Calculated properties

[GGA-PBEsol] C2SiTi (P-4m2, No. 115), (110) plane strained biaxially by -0.8%: relative change in the (110) interplanar spacing = 1.103 %
[GGA-PBEsol] BInN2 (P-4m2, No. 115), (110) plane strained biaxially by +1%: relative change in the (110) interplanar spacing = -1.052 %
[GGA-PBEsol] InGaN2 (P-4m2), -2% biaxial strain in the (110) plane: relative change in the (110) interplanar spacing = 2.377 %